{"compound": "SrHOBr", "space_group": "P6₃mc, #186", "system": "Cl_O, on 1 of 8 sublattice sites", "method": "PBE0", "calculated widest gap near the Fermi level [eV]": 3.855, "calculated gap between filled and empty levels [eV]": 3.855, "net spin moment of the cell [μB]": 1}
{"compound": "Ga₃Al₄BN₈", "space_group": "Cm, #8", "system": "neutral Va_N (site 2 of 6), simulation box of 48 atoms", "method": "EV93", "net spin moment of the cell [μB]": 0.999, "largest spin moment on one atom [μB]": 0.144}
{"compound": "keatite (SiO₂)", "space_group": "P4₃2₁2, #96", "system": "neutral Va_O (site 1 of 3), Si-rich case, periodic cell with 36 atoms", "method": "GGA-PBEsol", "formation energy [eV]": 1.2}
{"compound": "CaMg5AlGa", "space_group": "C2/c", "method": "HSE06", "calculated band gap [eV]": 0.0}
{"compound": "Hg₃ZnS₄", "space_group": "P4̄3m, #215", "system": "neutral Va_Zn, simulation box of 32 atoms", "method": "GGA-PBEsol", "calculated widest gap near the Fermi level [eV]": 0.264, "calculated gap between filled and empty levels [eV]": 0.000}
{"compound": "CsInBr3", "space_group": "Fm-3m", "method": "LDA", "remark": "doubtful: it includes the strain energy of another functional's geometry", "formation energy [eV per atom]": -1.5}
{"compound": "Sc₆Sn₂O", "space_group": "Fm3̄m, #225", "method": "LDA", "density of states within about 0.4 eV of the Fermi level [states/eV per atom]": 1.150}
{"compound": "ZrSe2", "space_group": "Pca21", "system": "Cl substituting for Se (4-fold site), 1 in 16", "method": "GGA-PBEsol", "remark": "doubtful", "net spin moment of the cell [μB]": 0.003, "largest spin moment on one atom [μB]": 0.001}
{"compound": "InGa₄AlSb₆", "space_group": "Cm, #8", "system": "neutral Va_Sb (site 1 of 4), simulation box of 36 atoms", "method": "HSE06", "calculated gap between filled and empty levels [eV]": 0.000}
{"compound": "In₄Ga₃PAs₆", "space_group": "P1, #1", "method": "r²SCAN", "lattice constant a [Å]": 4.158, "lattice constant b [Å]": 7.206, "lattice constant c [Å]": 12.52}
{"compound": "Mg3Y3AuAgCu", "space_group": "P3", "system": "neutral Ag-on-Mg antisite, 27-atom cell, from the pure elements", "method": "HSE06", "remark": "doubtful: it includes the strain energy of another functional's geometry", "formation energy [eV]": 0.0}
{"compound": "WAlO₄", "space_group": "Cmmm, #65", "method": "r²SCAN", "lattice constant a [Å]": 6.333, "lattice constant b [Å]": 6.636, "lattice constant c [Å]": 2.827}